Calculated properties

CrNb2Se2S4 (Pm, No. 6)
functional: r2SCAN+rVV10
states at the Fermi level per eV per atom of its element (Cr 3d): 0.57
states at the Fermi level per eV per atom of its element (Nb 4d): 0.54
states at the Fermi level per eV per atom of its element (Se 4p): 0.16
states at the Fermi level per eV per atom of its element (S 3p): 0.062

La6ZnGa5 (Immm, No. 71)
functional: r²SCAN
elastic constant (C11): 101 GPa
elastic constant (C12): 43.2 GPa
elastic constant (C13): 20.3 GPa
elastic constant (C22): 79.8 GPa
elastic constant (C23): 41.3 GPa
elastic constant (C33): 102 GPa

CuAg3Zn4 (P4/mmm, No. 123)
functional: r²SCAN
electrons per atom (filled shells, Cu 3d): 9.8
band centre from the Fermi level (filled shells, Cu 3d): -3.45 eV
electrons per atom (filled shells, Ag 4d): 9.9
band centre from the Fermi level (filled shells, Ag 4d): -5.41 eV
electrons per atom (filled shells, Zn 3d): 10
band centre from the Fermi level (filled shells, Zn 3d): -7.82 eV

La2Pd6SnB (R-3m, No. 166)
functional: r²SCAN
resistivity times mean free path along worst axis: 30.5 ×10⁻¹⁶ Ω m²